* Ga2Zn3Ni3 (Pmmm, orthorhombic): vdW-DF3-opt1 near-Fermi-level density of states (DOS, window half-width ≈ 0.2 eV) 0.446 states/eV per atom